Computed values

According to DFT-PBEsol, cubic BaFeO3 (barium iron oxide) (space group Pm-3m, cubic) (AFM stacking of FM (110) layers) has a theoretical density of 6.770 g/cm³ and an avg. NN distance r_NN of 2.109 Å. Measurements on BaFeO3 (perovskite type) find a density of 6.303 g/cm³ (X-ray cell volume).
At the PET-OMat-S (machine-learned potential) level, Cs2FeS2 (space group Ibam) shows a volume of 32.9 Å^3/atom.
According to DFT-PBEsol, hexagonal intermetallic Fe6GaSn (space group P-6m2, hexagonal) has a net magnetic moment μ of 1.65 Bohr magnetons per atom.
At the rev-vdW-DF2 level, triclinic Re2Se4Cl5 (space group P1, triclinic) (remark: doubtful) shows a harmonic average of the effective mass of holes over crystal directions of 3.155 m_0.
According to TASK, hexagonal H2CdO2 (biaxial ε_∥ = -1%, (0001) plane) has a calculated minimum direct band gap of 3.913 eV.
According to GW (G₀W₀@PBE), monoclinic Cs2O6IBr (space group Cm, monoclinic) has a calculated E_g of 5.20 eV.
According to DFT-PBE, monoclinic Pb2GeSi5 (space group Cm, monoclinic) has a near-Fermi-level density of states (DOS, window half-width ≈ 0.2 eV) of 0.089 states/eV per atom.
At the LAK level, TmAg2B2C (space group I4/mmm) shows a calculated E_g of 0.00 eV.